vanadium nitride (VN) in P-6m2, No. 187, Ir dissolved, chemical-potential range limited by precipitation of the pure elements or by vacancies forming spontaneously, without other compounds as competing phases / r2SCAN (remark: this method missed its lab check) / activation energy for V-vacancy-mediated diffusion at equilibrium under V-rich conditions, referenced to the most stable site: 6.79 eV / equilibrium activation energy for diffusion by the V vacancy mechanism, relative to its most stable site (N-rich limit): 4.08 eV